First-principles data

Q: What does DFT (r2SCAN) give for Ta2NbAsSb2 (space group #38)?
A: The density ρ is 10.74 g/cm3, the average distance from each atom to its closest neighbor is 2.689 Å, the unit-cell edge length a is 3.621 Å, the b-axis length is 10.69 Å, the length of lattice vector c is 6.181 Å and the mean bond length between the Sb site and its 6 nearest neighbours is 2.799 Å.

Task: estimate the DFT (r2SCAN) result for IrPtCu (space group #129).
Answer: density ρ 18.24 g/cm3, average distance from each atom to its closest neighbor 2.595 Å, unit-cell edge length a 2.735 Å, length of lattice vector c 10.97 Å and mean bond length between the Ir site and its 12 nearest neighbours 2.721 Å